DFT results

Task: estimate the N12 result for neutral Va$_{Sr}$ in Sr$_{2}$IrCu$_{3}$Ga$_{4}$ (space group No. 115) (pure-element reservoirs, 30-atom supercell) (remark: doubtful: it includes the strain energy of another functional's geometry).
Answer: formation energy 3.33 eV

Q: What does MS-B86bl give for a neutral O vacancy (4-fold site) in Hg2Sb2O7 (space group Fd-3m) (44-atom cell, from the pure elements) (remark: doubtful: it includes the strain energy of another functional's geometry)?
A: The formation energy is 1.33 eV.

Q: What does DFT (PBEsol) give for neutral Va$_{S}$ (5-fold site) in Sn$_{4}$S$_{5}$ (space group No. 87) (36-atom supercell, S-rich conditions)?
A: The formation energy is 0.95 eV.

Q: What does PET-OMat-S (machine-learned potential) give for a neutral Al-on-Fe antisite (site 4 of 4) in TaNb2Fe8Al (space group P3m1) (36-atom cell, from the pure elements)?
A: The formation energy is -0.30 eV.